DFT results

At the r²SCAN+rVV10 level, Hg$_{2}$GeSe$_{4}$ (space group I$\bar{4}$, No. 82) (remark: with most of the surface rearranged) shows an elongation ratio of the Wulff shape of 1, an equilibrium morphology flatness of 1.24, a percentage area of the main crystallographic form in the equilibrium habit of 19 %, an area-weighted mean surface energy from the Wulff construction of 0.48 J/m^2, a ΔE$_{f}$ (5 nm particle) of -0.188 eV atom⁻¹ and a sphericity (Wulff construction) of 0.953.
At the DFT (r2SCAN) level, rhombohedral Cr2Se3 (space group R-3) shows an elongation ratio of the Wulff shape of 1, an equilibrium morphology flatness of 1.29, an area-weighted mean surface energy from the Wulff construction of 0.67 J/m^2, a ΔE$_{f}$ (5 nm particle) of -0.721 eV atom⁻¹ and a sphericity (Wulff construction) of 0.91.
At the r²SCAN+rVV10 level, AlVO$_{3}$ (space group R$\bar{3}$, No. 148) shows an elongation ratio of the Wulff shape of 1, an equilibrium morphology flatness of 1.01, a percentage area of the main crystallographic form in the equilibrium habit of 43 %, an area-weighted mean surface energy from the Wulff construction of 1.91 J/m^2, a ΔE$_{f}$ (5 nm particle) of -2.885 eV atom⁻¹ and a sphericity (Wulff construction) of 0.95.
At the r²SCAN+rVV10 level, La$_{6}$TaO$_{12}$ (space group R$\bar{3}$, No. 148) shows an elongation ratio of the Wulff shape of 1.08, an equilibrium morphology flatness of 1, a percentage area of the main crystallographic form in the equilibrium habit of 72 %, an area-weighted mean surface energy from the Wulff construction of 0.84 J/m^2, a ΔE$_{f}$ (5 nm particle) of -3.457 eV atom⁻¹ and a sphericity (Wulff construction) of 0.87.
At the r²SCAN+rVV10 level, ordered Cd$_{0.5}$Zn$_{0.5}$Te (space group P$\bar{4}$m2, No. 115) shows an elongation ratio of the Wulff shape of 1, an equilibrium morphology flatness of 1.023, a percentage area of the main crystallographic form in the equilibrium habit of 66 %, an area-weighted mean surface energy from the Wulff construction of 0.40 J/m^2, a ΔE$_{f}$ (5 nm particle) of -0.412 eV atom⁻¹ and a sphericity (Wulff construction) of 0.91.
At the DFT (r2SCAN) level, Hf$_{4}$ZnN$_{2}$ (space group Cmcm, No. 63) shows an elongation ratio of the Wulff shape of 1.09, an equilibrium morphology flatness of 1.01, a percentage area of the main crystallographic form in the equilibrium habit of 43 %, an area-weighted mean surface energy from the Wulff construction of 2.082 J/m^2, a ΔE$_{f}$ (5 nm particle) of -0.986 eV atom⁻¹ and a sphericity (Wulff construction) of 0.92.
At the r²SCAN+rVV10 level, CrSeBr (space group Pmmn, No. 59) shows an elongation ratio of the Wulff shape of 1.89, an equilibrium morphology flatness of 3.37, a percentage area of the main crystallographic form in the equilibrium habit of 63 %, an area-weighted mean surface energy from the Wulff construction of 0.29 J/m^2, a ΔE$_{f}$ (5 nm particle) of -0.863 eV atom⁻¹ and a sphericity (Wulff construction) of 0.645.
According to DFT (r2SCAN), V$_{3}$GaC (space group Cmcm, No. 63) has an elongation ratio of the Wulff shape of 1.05, an equilibrium morphology flatness of 1.16, a percentage area of the main crystallographic form in the equilibrium habit of 40 %, an area-weighted mean surface energy from the Wulff construction of 2.433 J/m^2, a ΔE$_{f}$ (5 nm particle) of -0.248 eV atom⁻¹ and a sphericity (Wulff construction) of 0.92.
At the DFT (r2SCAN) level, ScNiAl$_{2}$ (space group Cmcm, No. 63) shows an elongation ratio of the Wulff shape of 1.01, an equilibrium morphology flatness of 1.097, a percentage area of the main crystallographic form in the equilibrium habit of 32 %, an area-weighted mean surface energy from the Wulff construction of 1.79 J/m^2, a ΔE$_{f}$ (5 nm particle) of -0.465 eV atom⁻¹ and a sphericity (Wulff construction) of 0.96.
According to DFT (r2SCAN), SmGa$_{2}$ (space group P6/mmm, No. 191) has an elongation ratio of the Wulff shape of 1, an equilibrium morphology flatness of 1.086, an area-weighted mean surface energy from the Wulff construction of 1.16 J/m^2, a ΔE$_{f}$ (5 nm particle) of -0.604 eV atom⁻¹ and a sphericity (Wulff construction) of 0.91.
At the r²SCAN+rVV10 level, Tb$_{3}$Dy$_{2}$Se$_{6}$ (space group C2/m, No. 12) shows an elongation ratio of the Wulff shape of 1, an equilibrium morphology flatness of 1.009, a percentage area of the main crystallographic form in the equilibrium habit of 64 %, an area-weighted mean surface energy from the Wulff construction of 0.72 J/m^2, a ΔE$_{f}$ (5 nm particle) of -2.014 eV atom⁻¹ and a sphericity (Wulff construction) of 0.82.
According to DFT (r2SCAN), Zr5Sn3N (space group P63/mcm) has an elongation ratio of the Wulff shape of 1, an equilibrium morphology flatness of 1.05, a percentage area of the main crystallographic form in the equilibrium habit of 43.4 %, an area-weighted mean surface energy from the Wulff construction of 1.50 J/m^2, a ΔE$_{f}$ (5 nm particle) of -0.718 eV atom⁻¹ and a sphericity (Wulff construction) of 0.96.
According to DFT (r2SCAN), Y$_{3}$ZrO (space group Pm$\bar{3}$m, No. 221) has an elongation ratio of the Wulff shape of 1, an equilibrium morphology flatness of 1, an area-weighted mean surface energy from the Wulff construction of 1.153 J/m^2 and a ΔE$_{f}$ (5 nm particle) of -0.949 eV atom⁻¹.
According to r²SCAN+rVV10, MgCdZn$_{2}$Te$_{4}$ (space group I$\bar{4}$2m, No. 121) has an elongation ratio of the Wulff shape of 1, an equilibrium morphology flatness of 1.02, a percentage area of the main crystallographic form in the equilibrium habit of 63 %, an area-weighted mean surface energy from the Wulff construction of 0.42 J/m^2, a ΔE$_{f}$ (5 nm particle) of -0.530 eV atom⁻¹ and a sphericity (Wulff construction) of 0.91.
According to DFT (r2SCAN), La$_{5}$N$_{4}$ (space group I4/m, No. 87) has an elongation ratio of the Wulff shape of 1, an equilibrium morphology flatness of 1.14, a percentage area of the main crystallographic form in the equilibrium habit of 26 %, an area-weighted mean surface energy from the Wulff construction of 0.72 J/m^2, a ΔE$_{f}$ (5 nm particle) of -1.240 eV atom⁻¹ and a sphericity (Wulff construction) of 0.93.
According to r²SCAN+rVV10, Fe5Si (space group P-3m1) has an elongation ratio of the Wulff shape of 1.01, an equilibrium morphology flatness of 1, an area-weighted mean surface energy from the Wulff construction of 2.69 J/m^2, a ΔE$_{f}$ (5 nm particle) of 0.070 eV atom⁻¹ and a sphericity (Wulff construction) of 0.97.
According to r²SCAN+rVV10, Ho$_{5}$Sb$_{4}$Se (space group I4/m, No. 87) has an elongation ratio of the Wulff shape of 1, an equilibrium morphology flatness of 1.008, an area-weighted mean surface energy from the Wulff construction of 0.75 J/m^2, a ΔE$_{f}$ (5 nm particle) of -1.330 eV atom⁻¹ and a sphericity (Wulff construction) of 0.81.
At the DFT (r2SCAN) level, YGa$_{2}$ (space group P6/mmm, No. 191) shows an elongation ratio of the Wulff shape of 1, an equilibrium morphology flatness of 1.09, an area-weighted mean surface energy from the Wulff construction of 1.15 J/m^2, a ΔE$_{f}$ (5 nm particle) of -0.577 eV atom⁻¹, a sphericity (Wulff construction) of 0.91 and a contribution of {0001} to the surface area of the equilibrium crystal shape (ECS) of 0.0 %.
According to DFT (r2SCAN), Y$_{3}$Au$_{2}$ (space group P4/mbm, No. 127) has an elongation ratio of the Wulff shape of 1, an equilibrium morphology flatness of 1.033, a percentage area of the main crystallographic form in the equilibrium habit of 32 %, an area-weighted mean surface energy from the Wulff construction of 1.11 J/m^2, a ΔE$_{f}$ (5 nm particle) of -0.541 eV atom⁻¹ and a sphericity (Wulff construction) of 0.96.
According to vdW-DF-cx, Bi2Sn2Se5 (space group P-3m1) has an elongation ratio of the Wulff shape of 1, an equilibrium morphology flatness of 2.47, a percentage area of the main crystallographic form in the equilibrium habit of 50 %, an area-weighted mean surface energy from the Wulff construction of 0.30 J/m^2, a ΔE$_{f}$ (5 nm particle) of -0.331 eV atom⁻¹ and a sphericity (Wulff construction) of 0.76.
According to r²SCAN+D4, Bi$_{8}$Se$_{9}$ (space group R$\bar{3}$m, No. 166) has an elongation ratio of the Wulff shape of 1, an equilibrium morphology flatness of 3.43, a percentage area of the main crystallographic form in the equilibrium habit of 63 %, an area-weighted mean surface energy from the Wulff construction of 0.26 J/m^2, a ΔE$_{f}$ (5 nm particle) of -0.302 eV atom⁻¹ and a sphericity (Wulff construction) of 0.71.
According to r²SCAN+rVV10, HfZn (space group Pm$\bar{3}$m, No. 221) has an elongation ratio of the Wulff shape of 1, an equilibrium morphology flatness of 1, a percentage area of the main crystallographic form in the equilibrium habit of 38.9 %, an area-weighted mean surface energy from the Wulff construction of 2.28 J/m^2, a ΔE$_{f}$ (5 nm particle) of 0.062 eV atom⁻¹ and a sphericity (Wulff construction) of 0.98.
At the DFT (r2SCAN) level, Sr$_{3}$Ir$_{2}$O$_{7}$ (space group P2/c, No. 13) shows an elongation ratio of the Wulff shape of 1.02, a percentage area of the main crystallographic form in the equilibrium habit of 43 % and an area-weighted mean surface energy from the Wulff construction of 0.92 J/m^2.
According to DFT (r2SCAN), HfTa$_{3}$C$_{2}$ (space group P$\bar{3}$m1, No. 164) has an elongation ratio of the Wulff shape of 1, an equilibrium morphology flatness of 1.03, a percentage area of the main crystallographic form in the equilibrium habit of 72 %, an area-weighted mean surface energy from the Wulff construction of 2.602 J/m^2, a ΔE$_{f}$ (5 nm particle) of -0.374 eV atom⁻¹ and a sphericity (Wulff construction) of 0.88.